DFT results

r²SCAN run on fcc Rh Σ5 (310)[001] symmetric tilt grain boundary with Zn segregant, substituting for Rh, 4.38 solute atoms per nm² finished: min. Zn-Rh interatomic distance, d_min = 2.41 angstrom, QTAIM (Bader) atomic charge of the Zn solute = 0.45 e, change in grain boundary normal expansion with respect to the clean boundary = -0.07 angstrom